Compound	Case	Functional	Remark	Result
gas-phase proton-transfer reaction Ti(CH₃)Cl₃ + HI → Ti(CH₃)Cl₂I + HCl	-	r2SCAN-D4//ωB97X-D3(BJ)	the same calculation in ωB97M-V missed its lab check on transition metals' reaction enthalpies	molar reaction enthalpy Δ_rH at T = 298 K 14.0 kJ/mol
metathesis reaction TaHCl₄ + BH₃ → TaH₂Cl₃ + BH₂Cl in the gas phase	-	PW6B95-D3(BJ)//ωB97X-D3(BJ)	not checked against measurements	molar reaction enthalpy Δ_rH at T = 298 K 45.7 kJ/mol
gas-phase reaction Al(CH3CH(CH3)O)(CH3)2 + Si(NH2)(OSiH3)3 → Al(NHSi(OSiH3)3)(CH3)2 + CH3CH(CH3)OH	second reactant: a molecular model of an amino group on oxide; surface modeled: silicon oxynitride	PBE0-D3(BJ)//ωB97X-D3(BJ)	not checked against measurements; the pair has a much lower bound form, so the molecule may stay on the site instead; the new group bends back onto the metal, which a surface may not allow	molar reaction enthalpy Δ_rH at T = 298 K 10.0 kJ/mol
gas-phase oxidative addition CuCp + SiH4 → CuH(SiH3)Cp	-	r2SCAN-D4//ωB97X-D3(BJ)	the same calculation in ωB97M-V missed its lab check on transition metals' reaction enthalpies; a species has a lower, rearranged form; a species is a high-lying triplet, not what would really form	molar reaction enthalpy Δ_rH at T = 298 K 88.9 kJ/mol
metathesis reaction WO(CH₃)₃F + Al(CH₃)₃ → WO(CH₃)₄ + Al(CH₃)₂F in the gas phase	-	r2SCAN-D4//ωB97X-D3(BJ)	not checked against measurements	molar reaction enthalpy Δ_rH at T = 298 K 10.6 kJ/mol
metathesis reaction ZrF₄ + SiCl₄ → ZrClF₃ + SiCl₃F in the gas phase	-	PBE0-D3(BJ)//ωB97X-D3(BJ)	not checked against measurements	molar reaction enthalpy Δ_rH at T = 298 K -25.7 kJ/mol
gas-phase proton-transfer reaction W(CH₃)₅Cl + HCl → W(CH₃)₄Cl₂ + CH₄	-	ωB97M-V//ωB97X-D3(BJ)	this method missed its lab check on transition metals' reaction enthalpies	molar reaction enthalpy Δ_rH at T = 298 K -131.8 kJ/mol; Gibbs free energy of reaction at 100 °C and 1 bar -128.9 kJ/mol; Gibbs free energy of reaction at 200 °C and 1 bar -127.8 kJ/mol; Gibbs free energy of reaction at 300 °C and 1 bar -126.5 kJ/mol; Gibbs free energy of reaction at 400 °C and 1 bar -125.0 kJ/mol
gas-phase abstraction Cu(P(CH3)3)(acac) + OH → Cu(P(CH2)(CH3)2)(acac) + H2O	acac: acetylacetonate	PBE0-D3(BJ)//ωB97X-D3(BJ)	the same calculation in ωB97M-V missed its lab check on transition metals' reaction enthalpies	molar reaction enthalpy Δ_rH at T = 298 K -79.5 kJ/mol
RhCl(CO) + PH₃ → RhH(PH₂)Cl(CO) (gas phase, oxidative addition)	-	r2SCAN-D4//ωB97X-D3(BJ)	the same calculation in ωB97M-V missed its lab check on transition metals' reaction enthalpies	molar reaction enthalpy Δ_rH at T = 298 K -180.9 kJ/mol
the gas-phase insertion SiH(CH3)3 + SiCl2 → CH3Si(CH3)2SiHCl2	-	CCSD(T)//ωB97X-D3(BJ)	-	molar reaction enthalpy Δ_rH at T = 298 K -142.8 kJ/mol
gas-phase proton-transfer reaction TiF₄ + CH₃CH₂OH → Ti(CH₃CH₂O)F₃ + HF	-	CCSD(T)//ωB97X-D3(BJ)	the same calculation in ωB97M-V missed its lab check on transition metals' reaction enthalpies	molar reaction enthalpy Δ_rH at T = 298 K 8.2 kJ/mol
gas-phase protolysis Rh(C2H4)2Cp + CH3C(O)OH → Rh(CH3C(O)O)(C2H4)2 + CpH	-	PBE0-D3(BJ)//ωB97X-D3(BJ)	the same calculation in ωB97M-V missed its lab check on transition metals' reaction enthalpies	molar reaction enthalpy Δ_rH at T = 298 K 82.0 kJ/mol
IrCl₃ + CH₄ → IrH(CH₃)Cl₃ (gas phase, oxidative addition)	-	PW6B95-D3(BJ)//ωB97X-D3(BJ)	the same calculation in ωB97M-V missed its lab check on transition metals' reaction enthalpies; a species has a lower, rearranged form; strong spin-orbit coupling is left out	molar reaction enthalpy Δ_rH at T = 298 K 16.2 kJ/mol
metathesis reaction NbHF₄ + SiH₄ → NbH₂F₃ + SiH₃F in the gas phase	-	PBE0-D3(BJ)//ωB97X-D3(BJ)	not checked against measurements	molar reaction enthalpy Δ_rH at T = 298 K 53.4 kJ/mol
metathesis reaction SiHCl₂CH₂CH₃ + Zn(C₂H₅)₂ → SiCl₂(CH₂CH₃)₂ + ZnH(C₂H₅) in the gas phase	-	ωB97M-V//ωB97X-D3(BJ)	not checked against measurements	molar reaction enthalpy Δ_rH at T = 298 K -45.6 kJ/mol; Gibbs free energy of reaction at 100 °C and 1 bar -37.7 kJ/mol; Gibbs free energy of reaction at 200 °C and 1 bar -36.0 kJ/mol; Gibbs free energy of reaction at 300 °C and 1 bar -34.6 kJ/mol; Gibbs free energy of reaction at 400 °C and 1 bar -33.2 kJ/mol
the gas-phase ligand exchange SiCl(CH2CH3)(CH3)2 + Zn(C2H5)2 → SiCl(CH2CH3)2(CH3) + Zn(C2H5)(CH3)	-	PBE0-D3(BJ)//ωB97X-D3(BJ)	not checked against measurements	molar reaction enthalpy Δ_rH at T = 298 K -10.1 kJ/mol